Computed values

r²SCAN gives a (0001) slab of PbLa3O6 (No. 148) a surface energy of 0.67 J/m2.